Calculated properties

According to r2SCAN+rVV10, the etch step (*O)2SiF2 + CF2(g) → (*O)SiF2-CF2-*O (CF2 inserting into the Si-O back bond) on amorphous SiO2 with an areal fluorine density of 4.1 atoms/nm² (site starting with two Si–F bonds (1.56, 1.58 Å) and two Si–O bonds (1.60, 1.61 Å) on one Si, rupture of the 1.61 Å bond, 1.45 nm² per cell) (remark: this method missed its lab check on barriers; one patch of a glass that a learned potential made; one site of one small amorphous model; the surface is metastable, as it has a lower form) has an E(TS) − E(adsorbed reactants) of 0.54 eV, an E(TS) − E(separated reactants) of 0.23 eV, a backward barrier of 0.98 eV and an overall activation energy (maximum energy increase from any state to any subsequent state) of 0.54 eV.
At the PBEsol ΔSCF on r2SCAN geometries level, the (F(i)–W(In)) defect complex in IGZO (P2/m) (Ga and Zn ordered in rows, charge +2, on the In site with 6 O at 2.17 to 2.23 Å, atom: F with 2 In at 2.18 to 2.23 Å, 2 Zn at 2.18 to 2.65 Å and 6 O at 2.24 to 2.62 Å, part of the defect) (remark: such values missed their lab check, which had only other elements) shows a F 1s core-level binding energy shift relative to substitutional F on the O site in charge state +1 of -1.06 eV.
At the harmonic transition-state theory on RPBE//rev-vdW-DF2 level, the CCHCHCHC(C)CHC + O → CCHC(C)CHCHCC + OH reaction with all species adsorbed on Ru(0001) shows a log10 of the forward rate coefficient in s⁻¹ per surface site at 200 °C, for unit coverages of the reactants of -6.5, a log10 of the forward rate coefficient in s⁻¹ per surface site at 300 °C, for unit coverages of the reactants of -3.0, a log10 of the forward rate coefficient in s⁻¹ per surface site at 400 °C, for unit coverages of the reactants of -0.5 and a log10 of the reverse rate coefficient in s⁻¹ per surface site at 300 °C, for unit coverages of the reacting species of 7.3.
At the r2SCAN+rVV10 level, monolayer WS2 on monolayer MoS2 in the antiparallel AbA BaB configuration (stacking written from the bottom layer up, anion sites capitalized, lattice mismatch fully accommodated by strain, field-effect doping with two symmetric gates, 300 K electronic temperature, no relaxation upon doping) (remark: not checked against measurements) shows a fraction of the 2DEG in layer 1 from the bottom at sheet density ns = 0.3×10¹³ cm⁻² of 1, a fraction of the 2DEG in layer 2 from the bottom at sheet density ns = 0.3×10¹³ cm⁻² of 0.00, a fraction of the 2DEG in layer 1 from the bottom at sheet density ns = 1×10¹³ cm⁻² of 1, a fraction of the 2DEG in layer 2 from the bottom at sheet density ns = 1×10¹³ cm⁻² of 0.00, a fraction of the 2DEG in layer 1 from the bottom at sheet density ns = 3×10¹³ cm⁻² of 0.91 and a fraction of the 2DEG in layer 2 from the bottom at sheet density ns = 3×10¹³ cm⁻² of 0.09.
According to PBE0-D3(BJ)//ωB97X-D3(BJ), the gas-phase dissociation Ru(chd)(CO) → Ru(chd) + CO (chd: 1,3-cyclohexadiene) (remark: not checked against measurements) has a bond dissociation energy at 0 K of 2.47 eV.
According to r2SCAN on r2SCAN+rVV10 geometries, a Cl atom (in ClMoO2; bonded to Mo) of the adsorbed product of the step Si-H* + MoO2Cl2 → Si-MoO2Cl* + HCl on hydrogen-passivated Si(100)-2×1 surface with a single H on every dimer atom (adsorbed at a surface density of 0.85 × 10¹⁴ per cm²) (remark: the product may have lower forms; less sure, as electrons probably drifted into a level that the hole pulls down) has a final-state Bader charge of Cl, including the core-hole charge of 0.09 e and a change in adsorbate Bader electron population from the ground state to the core-hole state (overestimates electron transfer) of 0.44.
At the B3LYP-D4/C-PCM level, the Ga-O bond-breaking reaction in wet etching of Ga silicate (cluster model [Ga(OH)3-OSi(OH)3]⁻) by aqueous HCl (1 M pre-complexed etchant, +3 explicit H2O, new metal-ligand bond forms first) (remark: this method missed its lab check; the metal has fewer neighbors than in many solids, so may react far more easily than its film; the metal may hold too few waters; ωB97M-V's barriers on metals are below measured ones; forms with a further bridge, which can be much lower, were left out) shows a free energy rise between the two structures that determine the ωB97M-V barrier (25 °C) of 48.4 kJ mol⁻¹.
At the HSE06 level, the point defect Cl(i) in ordered Sc0.125Al0.875N (Cm) (ordered structure, atoms exchanged with the bulk elements) (remark: a lower state may be missing; not converged with the cell's size; the guest may have taken a host atom's site; not checked against measurements) shows a ΔEf(q = +3) with the Fermi energy at the VBM of 0.41 eV and a ΔEf(q = +2) with the Fermi energy at the VBM of 1.21 eV.
At the scalar-relativistic CCSD(T) level, the C–Nb pair (neutral atoms, isolated) (lowest-energy state found, zero impact parameter, as a function of c.m. collision energy) (remark: not checked against measurements) shows a distance of closest approach r0 at E = 1000 eV of 0.399 Å and a distance of closest approach r0 at E = 3000 eV of 0.2543 Å.
According to r2SCAN+rVV10, the anatase polymorph of TiO2 doped substitutionally with 1 Ca (for Ti) and interstitially with 2 H per 16 formula units (relaxed to zero stress, lowest-energy configuration sampled, SG C2, axes as in ideal anatase, a ≤ b) (remark: not checked against measurements) has a length of lattice vector a of 3.790 Å, a b lattice parameter of 3.790 Å, a lattice parameter c of 9.780 Å, a Vf.u. of 35.12 Å³ and a largest absolute difference between a cell angle and 90° of 0.3 °.
At the optB88-vdW//r2SCAN+rVV10 level, the reaction MoCp2H2 → MoH2(C5H5)* + C5H5* (MoCp2H2 = bis(cyclopentadienyl)dihydridomolybdenum) at a full inhibitor layer of acetylacetone (enol) (bound by Hacac → C5H7O2* + ½ H2; 3.4 per nm²) on pristine (100) surface of TiN (1.78 nm² supercell) (remark: not checked against measurements; a structure isn't fully relaxed; from a constrained structure, not a true saddle) shows an apparent barrier (transition state vs. separated reactants) of 4.65 eV, an ETS − EIS, with the adsorbed state as initial state (IS) of 5.36 eV and an inhibitor-induced shift in transition-state energy (inhibited minus uninhibited surface, each at its best site) of 6.60 eV.
At the r2SCAN+rVV10 level, charge-compensated Ca-doped tetragonal ZrO2 (P42/nmc) with Ca on 3.12% of cation sites and vacancies on 1.56% of O sites (cell and ions relaxed to zero stress, single Zr31CaO63 SQS cell) shows an average Born effective charge of Ca of 2.54 e, an average Born effective charge of Zr of 5.42 e and an average Born effective charge of O of -2.71 e.
At the scalar-relativistic r2SCAN level, an isolated pair of neutral Ta and Os atoms (lowest electronic state found, relative to the separate atoms) (remark: not checked against measurements) shows an interaction energy at a separation of 0.45 Å of 7329.2 eV, an interaction energy at a separation of 0.5 Å of 5150.2 eV, an interaction energy at a separation of 0.6 Å of 2598.9 eV, an interaction energy at a separation of 0.7 Å of 1401.9 eV, an interaction energy at a separation of 0.8 Å of 790.3 eV and an interaction energy at a separation of 0.9 Å of 456.5 eV.
At the r²SCAN level, an In atom (bonded to 5 O; 3.24 Å from the defect) at an O vacancy (charge +2; the missing O was bonded to 3 In and 1 Zn; nearest metals In at 2.4 Å, In at 2.4 Å, In at 2.4 Å, Zn at 2.9 Å and In at 3.2 Å) in a-In–Ga–Zn–O with cation ratio In:Ga:Zn = 3:1:2 (remark: not checked against measurements; a learned potential made the glass; without the cell's charged background, about 0.2 eV higher per unit of positive charge; with the core hole its sign may differ) shows an initial-state indium 1s core-electron binding energy minus its mean value in the film without defects of 0.04 eV and an initial-state ΔBE(In 1s) vs. the same atom without the defect of -0.10 eV.
According to ωB97M-V//r2SCAN+rVV10, an inhibitor layer of hexanethiol (bound by HexSH + OH* → C6H13S* + H2O) on amorphous HfO2 with 6.7 OH/nm² (1.19 nm² supercell) (remark: r2SCAN+rVV10 missed its lab check on layers' densities and losses; one patch of a glass that a learned potential made; the full layer is unfavourable at 200 °C and 100 Pa) has a reaction energy per molecule for raising the grafting density from 3.3 to 4.2 nm⁻² of -0.10 eV and a reaction energy per molecule for raising the grafting density from 4.2 to 5 nm⁻² of 0.58 eV.
According to r2SCAN on r2SCAN+rVV10 geometries, intact adsorbed BCl3 on bare (110)-oriented molybdenum surface (adsorbed at a surface density of 0.89 × 10¹⁴ per cm²) (remark: at best metastable, as a reacted form is lower) has a WF after adsorption of 4.40 eV.
According to r²SCAN, the Hf adatom on the Al termination of DO22 Al3Hf(101) (ideal surface with the energetically preferred termination) (remark: not checked against measurements; its lowest form is Hf on Al's site plus Al adatom; may include the magnetism of the slab's underside; uses lower magnetic states in which it wasn't relaxed) has a Vineyard pre-exponential factor of the jump rate along [010] of 0.71 THz and a magnitude of the imaginary frequency at the saddle point, along [010] of 1.6 THz.
According to r2SCAN + T-matrix and Boltzmann transport, the point defect La(C) in 4H-silicon carbide (P63mc) (4H, C(h) site, q = -1, La off-center, no phonon–carrier scattering, orientational average) (remark: this method missed its lab check on dopants that give free carriers; the defect's scattering is probably a little low) has a defect density required to reduce the lattice thermal conductivity by 10% at room temperature of 9.9e+17 cm⁻³ and a defect density required to reduce the lattice thermal conductivity by 50% at room temperature of 2.2e+19 cm⁻³.
At the r2SCAN+rVV10 level, a C atom (in C2H5O; bonded to 3 H and C) of reacted EtOH (split into C2H5O (on Al) and H (on N)) on bare, unpassivated (10-10) AlN (adsorbed at a surface density of 1.08 × 10¹⁴ per cm²) (remark: other products may be lower) shows a smallest bond length d(C–H) of 1.09 Å, a length of the longest carbon–hydrogen bond of 1.11 Å, a d_C-C of 1.53 Å and a perpendicular height above the outermost heavy atom of the adsorbate-free substrate of 2.4 Å.
According to r²SCAN, the (V(O)–V(O)) defect complex in cubic indium oxide (total magnetic moment 1 μB for q = +3 and 0 μB for q = +2, metastable configuration at q = +3) (remark: one charge is never the lowest (negative U); the pair isn't bound at some charges; this method missed its lab check) has a (3+/2+) thermodynamic transition level above the valence band edge of 0.52 eV and a (3+/2+) thermodynamic transition level below the conduction band edge of 1.15 eV.
According to RPBE on r2SCAN+rVV10 geometries, 1T-HfS2 monolayer, free-standing, with one top-side S point vacancy and one Mg atom (remark: not checked against measurements; may not be converged; assumes that the spin changes freely) has a through-sheet diffusion barrier from above, starting at the landing site of 2.91 eV and a through-layer migration barrier for an atom landing on the lower face, relative to its landing site of 2.16 eV.
According to a collision-limit estimate on CCSD(T)//PBE0-D3(BJ), the gas-phase reaction Ta(NEt)H3 → Ta(NEt)H2 + H (remark: not checked against measurements) has a log₁₀ of the upper-bound high-pressure-limit rate coefficient in s⁻¹ at 200 °C of -20.5, a log₁₀ of the upper-bound high-pressure-limit rate coefficient in s⁻¹ at 300 °C of -14.0 and a log₁₀ of the upper-bound high-pressure-limit rate coefficient in s⁻¹ at 400 °C of -9.4.
According to r2SCAN+rVV10, the reaction O-H* + Ru(tmm)(CO)3 → O-Ru(CO)3(tmm·H)* (Ru(tmm)(CO)3 = tricarbonyl(trimethylenemethane)ruthenium) at a full inhibitor layer of trimethoxy(propyl)silane (bound by Si(nPr)(OMe)3 + H* → SiC5H13O2* + CH4O; 2.0 per nm²), less one molecule per cell, on a-WO3 surface (4.1 OH nm⁻²) representing the native oxide of tungsten (1.46 nm² supercell) (remark: not checked against measurements; one patch of a glass that a learned potential made) has a ΔE, separated reactants → adsorbed products of -0.63 eV.